Calculated properties

Calculations on a C_O center (4-fold site) in MgVO₃ in Cmcm, No. 63 (substituted fraction x = 1/18) with DFT (r2SCAN) yield a lattice constant a of 5.272 Å, a lattice constant b of 10.09 Å, a lattice constant c of 5.233 Å, a mean distance from the doped site to its 4 nearest neighbours of 1.989 Å and a change in volume per atom of 0.394 %.
With DFT (PBEsol), we obtain for the (110) surface of TiTaW₂ in F4̄3m, No. 216 (9.0 Å thin film) a work function of 4.75 eV.
With r2SCAN+rVV10, we obtain for the (010) surface of Mg₂C₃ in C2/m, No. 12 (11.6 Å thin film) an ionization potential of 4.33 eV.
Calculations on the (001) surface of Sr₂Ga₃ in Cmcm, No. 63 (8.6 Å thin film) with DFT (LDA) yield a theoretical band gap of 0.00 eV.
With hybrid DFT (HSE06), we obtain for a F_O center (site 2 of 2) in a sheet of MoO₂Cl₂ (substituted fraction x = 1/8) (remark: doubtful: the result may have an error that comes from the set-up or the analysis) a largest spin moment on one atom of 0.258 μB.
Calculations on Tl₅In₃C₆ in Pm, No. 6 with PET-MAD-S 1.6 (machine-learned potential) yield a volume of 18.5 Å³ per atom.
Calculations on the (010) surface of Na₂AuCoO₄ in Amm2, No. 38 (3.6 Å thin film) with PBEsol+U (remark: not the ground state; doubtful: it includes the strain energy of another functional's geometry) yield a surface energy of 0.07 J/m².
With optPBE-vdW, we obtain for a Nb_Mg center in hexagonal MgB₂ (x_Nb = 12.5%) a density of states within about 0.4 eV of the Fermi level of 0.279 states/eV per atom.
Calculations on the (010) surface of In2Au2Sn in P21/m (7.1 Å film) with hybrid DFT (HSE06) yield a work function of 4.36 eV.
With r2SCAN+SOC, we obtain for Ba2Ru2AsP in Imma a theoretical band gap of 0.00 eV.
Calculations on a Sc_Mo center in cubic BaMoO₃ (substituted fraction x = 1/8) with DFT (r2SCAN) yield a lattice constant a of 4.048 Å, a mean distance from the doped site to its 6 nearest neighbours of 2.078 Å and a change in volume per atom of 0.759 %.
With DFT (PBEsol), we obtain for the (101̄0) surface of MgSc₂B₆ in P6/mmm, No. 191 (4.7 Å thin film) a work function of 4.20 eV.